First-principles data

Crystal	Case	Functional	Remark	Initial-state ΔBE(Ga 1s) vs. the Ga mean in the defect-free film [eV]	Initial-state Ga 1s core-level shift (CLS) from the same atom's binding energy in the pristine structure [eV]
non-crystalline InGaZnO4 formed by cooling at 3 kelvin per picosecond	Ga atom (neighbours O at 1.87, 1.89, 1.93 and 2.01 Å; H at 1.71 Å; nearest metal Zn at 2.75 Å; 1.71 Å from the defect) at an O vacancy holding one H (charge +1; as H on metal; the missing O was bonded to 1 In, 1 Ga and 2 Zn; nearest metals Zn at 1.7 Å, Zn at 1.8 Å, Ga at 2.1 Å, In at 3.0 Å and Zn at 3.2 Å)	r²SCAN	not checked against measurements; a learned potential made the glass; includes a lasting rearrangement of the glass; without the cell's charged background, about 0.2 eV higher per unit of positive charge; with the core hole its sign may differ	0.45	0.22